{"formula": "MgAg2SiTeS3", "sg": "#8", "xc": "PET-MAD-S 1.6+D3(BJ) (machine-learned potential)", "ΔHf [eV/atom]": -0.68}